ZrAu [P4/mmm] by N12 => in-plane ρλ product 5.489 10⁻¹⁶ Ω m², ρλ along the c-axis 7.845 10⁻¹⁶ Ω m²
BeSiBiSb [Cc] by r2SCAN meta-GGA (remark: doubtful) => CBM effective mass 0.30 m₀
Cs2Pb2Br3Cl3 [Cm] by PET-OMat-S (machine-learned potential) => mean atomic volume 38.2 Å^3/atom
IrSF [P3m1], P = 2 GPa by PBEsol+D3(BJ)-ATM+SOC => mean atomic volume 14.2 Å^3/atom
CsVN2 [Fd-3m] by r2SCAN meta-GGA => maximum zone-centre vibrational frequency of the computational cell 1036 1/cm
BeCd3O4 [I-42m] by r²SCAN+D3(BJ) (remark: doubtful) => εs 10.7
Sc6Co4NiPd [I4/mmm] by DFT (PBEsol) => density of states N(E) averaged over approximately EF ± 0.4 eV 0.618 states/eV per atom, degree of spin polarisation around EF 6.30 %, maximum zone-centre vibrational frequency of the computational cell 291.3 1/cm, maximum site-projected spin moment 0.348 μB, energy relative to the composition-weighted average of Sc3Co2Pd and Sc3Co2Ni in their P4/mmm forms 6.313 meV per atom
Sr2RuH6 [Fm-3m], +2% isotropic strain within the (001) plane by DD-r²SCANH => calculated bandgap 4.64 eV